First-principles data

| Formula | System | Theory | Remark | Net s spin on the atom (in its PAW sphere) [electrons] |
|---|---|---|---|---|
| amorphous InGaZnO4 (cooled at 3 K/ps) | H atom (neighbours Zn at 2.21 Å (which has 4 O); nearest O at 2.52 and 2.57 Å; H at 0.767 Å) at an O vacancy holding two H (charge +1; as H2; the missing O was bonded to 1 In, 1 Ga and 1 Zn; nearest metals In at 2.1 Å, Zn at 2.4 Å, Zn at 2.9 Å, Ga at 3.0 Å and Ga at 3.2 Å) | DFT-r2SCAN | a learned potential made the glass; it may ionize in a larger cell; this form is never the stable one in HSE06 | 0.029 |